Simulation summary

Formula; Symmetry; System; Theory; net magnetization [μ_B/atom]
Hf2CrN3; I4/mmm; -; r2SCAN+rVV10; 0.48
MnFe4Ni; Amm2; (010) surface, 8.5 Å film; DFT (PBEsol); 2.08